Calculated properties

zinc-blende AlP (F-43m), interstitial Ni, neutral
functional: PBEsol (partly with r2SCAN force constants) + T-matrix and Boltzmann transport
remark: the same calculation in r2SCAN missed its lab check
defect concentration at which κ_latt(300 K) is 10% below its defect-free value: 5.2e+18 per cm³
defect concentration at which κ_latt(300 K) is 50% below its defect-free value: 1.2e+20 per cm³

β-Si3N4 (P63/m), K on Si's site, charge -3, K relaxed off the site, like an interstitial beside a vacancy, no free-carrier scattering, averaged over directions
functional: r2SCAN + T-matrix and Boltzmann transport
remark: this method missed its lab check on dopants that give free carriers; the defect's scattering is probably a little low; this method makes the pure crystal's conductivity far too high; a defect's relative effect may be much too large; rough, as a distortion around the defect is nearly unstable
defect concentration at which κ_latt(300 K) is 10% below its defect-free value: 3.9e+18 per cm³
defect concentration at which κ_latt(300 K) is 50% below its defect-free value: 5e+19 per cm³